Simulation summary

Pd2Al3Sn [Pn-3m, cubic] by r2SCAN (remark: doubtful) → energy of mixing from PdAl2 and PdSn2 in the Fm-3m structure 15.88 meV/atom